Task: estimate the DFT-PBEsol result for an isolated W adatom on Cu(111) whose top layer contains Mo at a fraction of 1/4 (remark: the same calculation in r2SCAN+rVV10 missed its lab check on metal adatoms; the added element's arrangement is assumed; one such structure, met by chance).
Answer: ΔE_ads relative to the free atom, after incorporation into or rearrangement of the surface -7.398 eV

Q: What does r2SCAN+rVV10 give for an isolated Mo adatom on Al(111) whose top layer contains In at a fraction of 1/4 (remark: this method missed its lab check on metal adatoms; functionals disagree on its spin; the added element's arrangement is assumed; one such structure, met by chance)?
A: The ΔE_ads relative to the free atom, after incorporation into or rearrangement of the surface is -5.647 eV.